First-principles data

formula, case, method, remark, "average ICOHP per S–Ti bond, added S bound to 2 Si and 1 Ti [eV]", average S–Ti bond order (ICOBI) for added S coordinated to 2 Si and 1 Ti, mean ICOHP of S–Si pairs for added S bonded to 2 Si and 1 Ti [eV], mean Si–S bond order ICOBI for added S bonded to 2 Si and 1 Ti
"a rearranged form of bare C54-TiSi2(001), after adsorbing 0.6 S per nm²", 1.57 nm² cell, r²SCAN+rVV10, "a rebuilt layer, which a real surface needn't reach; from a provisional projection", -2.56, 0.50, -4.99, 0.72